Calculated properties

Calculations on an As vacancy with added H near the interface of Al2O3 on cation-terminated In0.5Ga0.5As(001) (2.0 Å into the In0.5Ga0.5As from interface 1, the upper cation-terminated (001) face of In0.5Ga0.5As against Al2O3) with HSE06 (remark: one site in one model; the passivant doesn't stay bonded at the defect; includes a wider rearrangement of the stack; its depth differs with its charge; this method missed its lab check) yield an energy of the +2/0 transition level relative to the valence-band edge of In0.5Ga0.5As of 0.23 eV.